LDA predicts that tetragonal Ni3Pt5Si4 (I-42m) (ordered I-42m structure with 58% unlike-atom pairs) (remark: doubtful: it includes the strain energy of another functional's geometry) has a ΔE relative to the I-42m ordered structure (75% unlike pairs) of 24.03 meV per atom.